Computed values

| formula | space group | functional | remark | net moment [μB per atom] | experimental value |
|---|---|---|---|---|---|
| sphalerite-type copper monofluoride | - | DFT (PBEsol) | - | 0.0 | - |
| BaGd2ZnO5 | Pnma | DFT-LDA | - | 0.0 | - |
| FePb<sub>4</sub>S<sub>14</sub>Sb<sub>6</sub> | P2<sub>1</sub>/c | AM05 | - | 0.0 | - |
| Co<sub>3</sub>V | P6<sub>3</sub>/mmc | AM05 | - | 0.0 | - |
| BaFe<sub>2</sub>Se<sub>3</sub> | Pnma | rVV10 | in its own antiferromagnetic order | 0.0 | - |
| magnetite (triiron tetraoxide) | Fd-3m | DFT-LDA | - | 0.5 | saturation moment per atom 0.586 μB (inverse spinel, low temperature) |
| Rh<sub>2</sub>Si | Pnma | revTPSS | - | 0.0 | - |
| Co<sub>2</sub>Na<sub>7</sub>O<sub>6</sub> | C2/c | vdW-DF2 | in its own antiferromagnetic order | 0.0 | - |
| Eu<sub>3</sub>S<sub>9</sub>Sb<sub>4</sub> | Pnma | HSE06+D3 | - | 1.3 | - |
| tetragonal trinickel phosphide | - | revPBE | - | 0.0 | - |
| C14 Laves phase Fe<sub>2</sub>Nb | P6<sub>3</sub>/mmc | DFT-LDA | - | 0.1 | - |
| Ni<sub>2</sub>Sc | Fd-3m | revPBE | - | 0.0 | - |
| Be<sub>3</sub>Mn<sub>4</sub>O<sub>12</sub>SSi<sub>3</sub> | P-43n | B3LYP | in its own antiferromagnetic order | 0.0 | - |
| C15 LaRu2 | Fd-3m | BLYP | - | 0.0 | - |
| tetragonal CsO2 | I4/mmm | PBE+D3 | - | 0.3 | - |
| fluorite-type lanthanum dihydride | Fm-3m | r2SCAN+D3 | - | 0.0 | - |